Simulation summary

a-InGaO (In:Ga = 1:2), O atom (bonded to 2 In and 1 Ga; 2.50 Å from the defect) at interstitial H (charge -1; as H on metal; nearest metals In at 1.8 Å, Ga at 1.9 Å, Ga at 3.2 Å, In at 3.3 Å and Ga at 3.7 Å) by HSE06 on r2SCAN geometries (remark: such values missed their lab check; a learned potential made the glass; usually not the lowest form at this charge) -> ¹⁷O QCC (C_Q) 6.37 MHz